At the PET-MAD-S 1.6 (machine-learned potential) level, ZrNb₃Si₄ in Pmm2 shows a formation energy from the elements of -0.4 eV/atom.
According to DFT (PBE), MnSe (manganese monoselenide) in F4̄3m (magnetic moments reversed on every other (001) plane) (remark: doubtful: it includes the strain energy of another functional's geometry) has an energy relative to the FM-initialized state of -298.3 meV per Mn atom.